Computed values

free-standing rutile (P42/mnm) TiO₂(110) slab with 6 cation layers, Sr-doped on Ti sites in a 2×1 cell, 1 Sr and 1 O vacancy per 38 Å² cell, bare, dopants in the middle layers
functional: r²SCAN+rVV10
remark: not checked against measurements; the k-mesh can miss a band edge
ionisation energy (face with the higher vacuum level): 7.79 eV
ionisation energy (face with the lower vacuum level): 7.27 eV
electron affinity (face with the higher vacuum level): 5.60 eV
electron affinity (face with the lower vacuum level): 5.07 eV
computed band gap (counting any surface states): 2.2 eV

a free-standing (111) film of 6 cation layers cut from cubic (fluorite, Fm-3m) CeO2, 1×2 cell, bare, doped with 1 Zr for Ce per 102 Å² cell, dopants in the outermost cation layer
functional: r²SCAN+rVV10
remark: not checked against measurements; the k-mesh can miss a band edge
ionisation energy (face near the dopants): 6.48 eV
ionisation energy (far face): 6.46 eV
electron affinity (face near the dopants): 4.51 eV
electron affinity (far face): 4.49 eV
computed band gap (counting any surface states): 2.0 eV

unsupported w-ZnO(11-20) film (P6_3mc, 10 cation layers), 1 × (O → 2 Cl) per face per cell, cell area 29 Å²
functional: r²SCAN+rVV10
remark: the same calculation in HSE06 missed its lab check; the k-mesh can miss a band edge
ionisation energy (from the bulk band edge, mean of both faces): 6.54 eV

a free-standing (001) film of 6 cation layers cut from polar orthorhombic (Pca21) Hf0.5Zr0.5O2, polar axis c, Hf and Zr in alternate planes, with 4 H2O taken up on each face per 26 Å² cell, faces named by its polarization as cut
functional: HSE06 on r²SCAN+rVV10 geometries
remark: not checked against measurements; the film left that phase as it relaxed, and what it became depends on the search; some molecules are loosely bound and turn easily; sensitive to the arrangement of H; the k-mesh can miss a band edge
ionisation energy (polarization's negative face): 7.50 eV
electron affinity (polarization's negative face): 2.61 eV

free-standing rutile (P42/mnm) TiO₂(100) slab with 6 cation layers, 2×2 in-plane cell, uptake of 5 HF per face per 54 Å²
functional: one-shot HSE06 on r²SCAN+rVV10 orbitals and geometries
remark: this method missed its lab check; some molecules are loosely bound and turn easily; sensitive to the arrangement of H; the k-mesh can miss a band edge
ionisation energy (from the bulk band edge, mean of both faces): 7.86 eV

unsupported (001) nanosheet comprising 6 cationic layers of m-ZrO₂ (P21/c), 2×1 cell, bare, 1 Mg on Zr sites and 1 O vacancy per 54 Å² cell, dopants in the outermost cation layer
functional: one-shot HSE06 on r²SCAN+rVV10 orbitals and geometries
remark: not checked against measurements; the k-mesh can miss a band edge
ionisation energy (face near the dopants): 8.01 eV
ionisation energy (far face): 8.58 eV
electron affinity (face near the dopants): 2.77 eV
electron affinity (far face): 3.34 eV
computed band gap (counting any surface states): 5.2 eV

substrate-free Hf₀.₅Zr₀.₅O₂ film with a thickness of 6 cation layers, cut parallel to the (111) plane of the polar Pca21 crystal, P ∥ c, Hf/Zr layer-ordered, 1×2 supercell, passivated by 2 OH⁻ on the +P face and 2 H⁺ on the −P face, 2 La_Hf + 1 V_O per 91 Å², dopants in the top cation layer of the −P face
functional: r²SCAN+rVV10
remark: not checked against measurements; includes a lasting rearrangement of the host; sensitive to the arrangement of H; the k-mesh can miss a band edge
ionisation energy (polarization's positive face): 6.58 eV
ionisation energy (polarization's negative face): 5.39 eV
electron affinity (polarization's positive face): 2.56 eV
electron affinity (polarization's negative face): 1.36 eV
computed band gap (counting any surface states): 4.0 eV

a free-standing (001) film of 6 cation layers cut from monoclinic (P21/c) ZrO2, 2×1 cell, bare, doped with 1 Al for Zr and 1 F for O per 54 Å² cell, dopants in the second cation layer
functional: one-shot HSE06 on r²SCAN+rVV10 orbitals and geometries
remark: not checked against measurements; the k-mesh can miss a band edge
ionisation energy (face near the dopants): 8.82 eV
ionisation energy (far face): 8.86 eV
electron affinity (face near the dopants): 3.27 eV
electron affinity (far face): 3.31 eV
computed band gap (counting any surface states): 5.5 eV